Simulation summary

Compound	Symmetry	Case	Method	Result
Ge3Si2C	I-4m2, #119	under an applied pressure of 10 GPa	PBEsol	density of electronic states g(E) within roughly 0.2 eV on either side of the Fermi level 0.054 states/eV per atom
Rb2Na2MgZn3As4	Fmm2, #42	under an applied pressure of 1.5 GPa	PBEsol	theoretical band gap 0.34 eV